PBEsol on HSE06 geometries run on A-lanthanum oxide, complex formed by a substitutional hafnium impurity at the lanthanum site and a substitutional nitrogen impurity at the oxygen site, charge +1, spin 1/2, on the O site with 6 La at a mean 2.73 Å, about C1 symmetry, nucleus: La with 7 O at 2.35 to 2.85 Å, 4.83 Å from the atom with the most spin (remark: this charge is never the stable one; the isotropic part lacks core polarization) finished: ¹³⁹La isotropic hyperfine coupling constant = 12.1 MHz, b(¹³⁹La) (A∥ = a_iso + 2b) = 2.80 MHz